Computed values

Formula	Space group	Functional	Result
K₂Na₂Eu₄Ta₂O₁₃	C2/c, monoclinic	DFT-HSE06	computed min. direct gap 3.24 eV
SrSn(AsO₄)₂	C2/m, monoclinic	DFT-HSE06	computed min. direct gap 4.76 eV; computed SOC-corrected band gap 4.63 eV; computed direct gap Eg,dir with spin-orbit coupling included 4.76 eV
Cs₂Ag₂PuSe₄	C2/m, monoclinic	r²SCAN+rVV10	computed min. direct gap 0.53 eV; computed SOC-corrected band gap 0.30 eV
C3H5BrN2O	P21/c	DFT-HSE06	computed min. direct gap 5.35 eV; computed SOC-corrected band gap 5.06 eV
HgGaAlTe2Se2	C2	r²SCAN+rVV10	computed min. direct gap 1.16 eV; computed SOC-corrected band gap 0.93 eV
C12H6F2N2O2	P-1	DFT-HSE06	computed min. direct gap 3.90 eV; computed SOC-corrected band gap 3.78 eV
FrYCuS₃	Cmcm, orthorhombic	DFT-HSE06	computed min. direct gap 1.13 eV
MnC₅O₅I	Cmcm, orthorhombic	DFT-HSE06	computed min. direct gap 3.84 eV; computed SOC-corrected band gap 3.51 eV; computed direct gap Eg,dir with spin-orbit coupling included 3.57 eV
YbBiO₄	P2/c, monoclinic	DFT-HSE06	computed min. direct gap 1.98 eV
BaSnH₂Cl₈	P-1, triclinic	r²SCAN+rVV10	computed min. direct gap 3.26 eV; computed SOC-corrected band gap 3.11 eV
Cu₂HfTe₂Se	C2/m, monoclinic	DFT-HSE06	computed min. direct gap 0.82 eV; computed SOC-corrected band gap 0.37 eV; computed direct gap Eg,dir with spin-orbit coupling included 0.73 eV
KHg2RuCl8	P-1	DFT-HSE06	computed min. direct gap 2.26 eV